Formula, Space group, System, Method, Remark, Result
ReRb2FCl5, I4mm, "bromine atom occupying a chlorine lattice site (Br_Cl) (site 1 of 2), on 1 of 20 sublattice sites", r²SCAN, -, net spin magnetic moment per cell 12 Bohr magnetons; highest spin moment of any atom 1.627 Bohr magnetons
thortveitite-type calcium pyroarsenate, C2/m, "tin atom occupying an arsenic lattice site (Sn_As), on 1 of 6 sublattice sites", GGA-PBEsol, -, net spin magnetic moment per cell 1 Bohr magnetons; highest spin moment of any atom 0.387 Bohr magnetons
Sn5Ge4Si3, P3m1, "manganese atom occupying a silicon lattice site (Mn_Si) (next to 3 Ge and 1 Sn), on 1 of 9 sublattice sites", vdW-DF2, "doubtful: the moment doesn't fit the electron count, so bands are partly filled on this k-mesh", net spin magnetic moment per cell 3.569 Bohr magnetons; highest spin moment of any atom 3.559 Bohr magnetons
fergusonite yttrium niobate, C2/c, "vanadium atom occupying an yttrium lattice site, on 1 of 8 sublattice sites", GGA-PBEsol, -, net spin magnetic moment per cell 2 Bohr magnetons; highest spin moment of any atom 1.619 Bohr magnetons
nickel metaborate, C2/c, "bromine atom occupying an oxygen lattice site (Br_O) (site 1 of 2), 3.12% Br doping", optB88-vdW, not the ground state, net spin magnetic moment per cell 15 Bohr magnetons; highest spin moment of any atom 1.606 Bohr magnetons
Ca4GeSe5, I4, "neutral interstitial fluorine atom (F_i), 30 atoms per supercell", LDA, -, net spin magnetic moment per cell 0.907 Bohr magnetons; highest spin moment of any atom 0.139 Bohr magnetons
N5S5Cl, C2/c, "carbon atom occupying a nitrogen lattice site (C_N) (site 1 of 3), on 1 of 20 sublattice sites", r2SCAN+D3(BJ)-ATM, -, net spin magnetic moment per cell 1 Bohr magnetons; highest spin moment of any atom 0.186 Bohr magnetons
Gd2O3, Ia-3, "V substituting for Gd (site 2 of 2), 1 in 16", r²SCAN, -, net spin magnetic moment per cell 107 Bohr magnetons; highest spin moment of any atom 6.853 Bohr magnetons
AgP2VS6, -, "antimony atom occupying a phosphorus lattice site (Sb_P) in a sheet, on 1 of 4 sublattice sites", LDA, not the ground state, net spin magnetic moment per cell 4 Bohr magnetons; highest spin moment of any atom 1.759 Bohr magnetons
ScInGa2N4, R-3m, "neutral Sc vacancy, 32-atom cell", GGA-PBEsol, "doubtful: the moment doesn't fit the electron count, so bands are partly filled on this k-mesh", net spin magnetic moment per cell 1.317 Bohr magnetons; highest spin moment of any atom 0.078 Bohr magnetons
scheelite-type yttrium orthovanadate, I41/a, "nickel atom occupying a vanadium lattice site (Ni_V), 10% Ni doping", GGA-PBEsol, "doubtful: the cells may be in different spin or electronic states, so their differences needn't come from the stated change", net spin magnetic moment per cell 3 Bohr magnetons; highest spin moment of any atom 1.334 Bohr magnetons
okayamalite (Ca2B2SiO7), -, "bismuth atom occupying a calcium lattice site (Bi_Ca), on 1 of 8 sublattice sites", r2SCAN+D3(BJ), -, net spin magnetic moment per cell 1 Bohr magnetons; highest spin moment of any atom 0.213 Bohr magnetons
B1 zinc(II) oxide, -, "niobium atom occupying a zinc lattice site (Nb_Zn), on 1 of 16 sublattice sites", vdW-DF-cx, "doubtful: the moment doesn't fit the electron count, so bands are partly filled on this k-mesh", net spin magnetic moment per cell 2.037 Bohr magnetons; highest spin moment of any atom 1.473 Bohr magnetons
Sr2MnS2F2, P-4m2, "In substituting for Mn, 1 in 4", r²SCAN, -, net spin magnetic moment per cell 4.074 Bohr magnetons; highest spin moment of any atom 4.304 Bohr magnetons
MgCdZn2O4, Cmmm, "neutral Cd vacancy, 32-atom cell", GGA-PBEsol, "doubtful: the moment doesn't fit the electron count, so bands are partly filled on this k-mesh", net spin magnetic moment per cell 1.771 Bohr magnetons; highest spin moment of any atom 0.134 Bohr magnetons
SnZnCrSe4, Imma, "Ge substituting for Sn, 1 in 4", HSE03, -, net spin magnetic moment per cell 11.52 Bohr magnetons; highest spin moment of any atom 3.240 Bohr magnetons
copper(II) tantalate, Immm, "tin atom occupying a tantalum lattice site (Sn_Ta), on 1 of 8 sublattice sites", GGA-PBEsol, "doubtful: the moment doesn't fit the electron count, so bands are partly filled on this k-mesh", net spin magnetic moment per cell 2.778 Bohr magnetons; highest spin moment of any atom 0.515 Bohr magnetons
CaSr2NAs, Imma, "sulfur atom occupying an arsenic lattice site (S_As), on 1 of 6 sublattice sites", LDA, doubtful, net spin magnetic moment per cell 0.007 Bohr magnetons; highest spin moment of any atom 0.000 Bohr magnetons
CaGeP2O8, C2/c, "bismuth atom occupying a germanium lattice site (Bi_Ge), on 1 of 4 sublattice sites", r2SCAN+D3(BJ)-ATM, -, net spin magnetic moment per cell 1 Bohr magnetons; highest spin moment of any atom 0.127 Bohr magnetons
ZrAgYS4, Imma, "bismuth atom occupying a sulfur lattice site (Bi_S) (next to 1 Ag, 2 Y and 1 Zr), on 1 of 16 sublattice sites", LDA, doubtful, net spin magnetic moment per cell 0.206 Bohr magnetons; highest spin moment of any atom 0.076 Bohr magnetons
ZrTiSe2Te2, -, "Sc substituting for Zr in a sheet, 1 in 12", HSEsol, doubtful, net spin magnetic moment per cell 0.995 Bohr magnetons
alpha-silicon nitride, -, "cadmium atom occupying a silicon lattice site (Cd_Si) (site 2 of 2), on 1 of 12 sublattice sites", rVV10, "doubtful: the moment doesn't fit the electron count, so bands are partly filled on this k-mesh", net spin magnetic moment per cell 1.494 Bohr magnetons; highest spin moment of any atom 0.316 Bohr magnetons
Ga3BN3P, P3m1, "neutral gallium vacancy defect (Vac_Ga) (site 1 of 3), 32 atoms per supercell", GGA-PBEsol, "doubtful: the moment doesn't fit the electron count, so bands are partly filled on this k-mesh", net spin magnetic moment per cell 2 Bohr magnetons; highest spin moment of any atom 0.476 Bohr magnetons
La2BaO4, Fd-3m, "rubidium atom occupying a barium lattice site (Rb_Ba), on 1 of 4 sublattice sites", r²SCAN, "doubtful: the moment doesn't fit the electron count, so bands are partly filled on this k-mesh", net spin magnetic moment per cell 0.774 Bohr magnetons; highest spin moment of any atom 0.103 Bohr magnetons
zinc-blende Si0.5Ge0.5, -, "gold atom occupying a silicon lattice site (Au_Si), 12.5% Au doping", GGA-PBEsol, doubtful, net spin magnetic moment per cell 0.271 Bohr magnetons; highest spin moment of any atom 0.034 Bohr magnetons
Al2Gd2SrO7, I4/mmm, "neutral oxygen vacancy defect (Vac_O) (site 1 of 3), 48 atoms per supercell", GGA-PBEsol, -, net spin magnetic moment per cell 56 Bohr magnetons; highest spin moment of any atom 6.792 Bohr magnetons
Al8PAs5Sb2, Cm, "neutral antimony vacancy defect (Vac_Sb) (site 1 of 2), 48 atoms per supercell", MS0, -, net spin magnetic moment per cell 1 Bohr magnetons; highest spin moment of any atom 0.086 Bohr magnetons
UOS, P4/nmm, "P substituting for S, 1 in 8", optPBE-vdW, -, net spin magnetic moment per cell 14.44 Bohr magnetons; highest spin moment of any atom 1.887 Bohr magnetons
LiRbTeCl6, P312, "neutral rubidium self-interstitial (Rb_i), 27 atoms per supercell", GGA-PBEsol, -, net spin magnetic moment per cell 1 Bohr magnetons; highest spin moment of any atom 0.126 Bohr magnetons
Bi2Si3O9, P63/m, "Rh substituting for Si, 1 in 6", r²SCAN, -, net spin magnetic moment per cell 1 Bohr magnetons; highest spin moment of any atom 0.489 Bohr magnetons
Ruddlesden-Popper barium orthostannate, -, "calcium atom occupying a tin lattice site (Ca_Sn), on 1 of 5 sublattice sites", r2SCAN+D3(BJ)-ATM, -, net spin magnetic moment per cell 2 Bohr magnetons; highest spin moment of any atom 0.407 Bohr magnetons
AuLiS2, C2/m, "phosphorus atom occupying a sulfur lattice site (P_S), 12.5% P doping", HSE, doubtful, net spin magnetic moment per cell 0.010 Bohr magnetons; highest spin moment of any atom 0.018 Bohr magnetons